- CeS (space group Fm-3m): TPSS (remark: doubtful) D(E) averaged from about 0.2 eV below to about 0.2 eV above E_F 2.041 states/eV per atom
- TaPt₄S₁₀ (space group C2/m), under biaxial strain of -2% in the (100) plane: PBE+D3(BJ) volume 17.8 Å³/atom